Simulation summary

Compound; Space group; Case; Functional; Remark; Result
AlBNSb; R3m; -; SCAN; -; D(E) averaged from about 0.2 eV below to about 0.2 eV above E_F 0.124 states/eV per atom
Ti2AlC MAX phase; -; (0001)-plane biaxial strain: +1.5%; DFT (PBE); -; "D(E) averaged from about 0.2 eV below to about 0.2 eV above E_F 0.343 states/eV per atom; strain energy 6.316 meV/atom; avg. in-plane stress (+ = tension) 4.788 GPa"
silicon carbide (SiC); P-6m2, #187; -; DFT (PBE); -; "D(E) averaged from about 0.2 eV below to about 0.2 eV above E_F 0.291 states/eV per atom; Fermi-surface average of v_F 10.78 10⁵ m/s; E − E_ZB 1310 meV/atom"
YAu; Pm-3m, #221; fixed YCu cell; AM05; -; "D(E) averaged from about 0.2 eV below to about 0.2 eV above E_F 0.620 states/eV per atom; Fermi-surface average of v_F 6.371 10⁵ m/s"
rock-salt TaC; Fm-3m; at 4 GPa; revTPSS; -; "D(E) averaged from about 0.2 eV below to about 0.2 eV above E_F 0.303 states/eV per atom; Fermi-surface average of v_F 9.943 10⁵ m/s"
OsO2; P42/mnm; -; r2SCAN meta-GGA; doubtful; D(E) averaged from about 0.2 eV below to about 0.2 eV above E_F 0.374 states/eV per atom
B1 niobium monocarbide; -; -; DFT (PBE); -; "D(E) averaged from about 0.2 eV below to about 0.2 eV above E_F 0.381 states/eV per atom; Fermi-surface average of v_F 7.837 10⁵ m/s; isotropically averaged Drude plasma energy 7.323 eV; (ρλ)_avg over directions 7.261 10⁻¹⁶ Ω m²"
A15 Mo3Al; -; -; DFT (PBEsol); -; D(E) averaged from about 0.2 eV below to about 0.2 eV above E_F 0.424 states/eV per atom